DFT results

r²SCAN run on BaCoNiSb2 (I-4m2) finished: ΔEf = -0.48 eV atom⁻¹
r2SCAN+D3(BJ) run on ScCuO2 (P-421m) finished: ΔEf = -2.38 eV atom⁻¹
DFT-LDA run on B2NP (Pmn21) (remark: doubtful: it includes the strain energy of another functional's geometry) finished: ΔEf = -0.52 eV atom⁻¹
GGA-PBEsol run on CaInAlGe2 (P3m1) finished: ΔEf = -0.32 eV atom⁻¹
HSE run on ZnAlPTe (R3m) finished: ΔEf = -0.57 eV atom⁻¹
HSE run on LiAuO2 (Cmcm) finished: ΔEf = -0.69 eV atom⁻¹
GGA-PBEsol run on LuAlO3 (Imma) finished: ΔEf = -3.37 eV atom⁻¹
r2SCAN+rVV10 run on Ga4Al2N5Sb (P3m1) (remark: doubtful: it includes the strain energy of another functional's geometry) finished: ΔEf = -0.66 eV atom⁻¹
r²SCAN run on Ga2TeSe (R-3m) finished: ΔEf = -0.28 eV atom⁻¹
MACE-MPA-0 (machine-learned potential) run on Ca4BiTe2Br (I4/mmm) finished: ΔEf = -1.51 eV atom⁻¹
r²SCAN run on AuSnSb (P213) finished: ΔEf = -0.10 eV atom⁻¹
GGA-PBEsol run on In2Ga2Al3N7 (R3m) finished: ΔEf = -0.70 eV atom⁻¹
GGA-PBEsol run on Zr2MoCu (Fm-3m) finished: ΔEf = -0.08 eV atom⁻¹
r2SCAN+D3(BJ) run on Hf2ZrSSe5 (Cm) finished: ΔEf = -1.61 eV atom⁻¹
PBEsol+D3(BJ) run on CdMgSTe (Pmm2) (remark: doubtful: it includes the strain energy of another functional's geometry) finished: ΔEf = -0.74 eV atom⁻¹
r2SCAN+SOC run on Hg4Cu (I4/mmm) finished: ΔEf = 0.10 eV atom⁻¹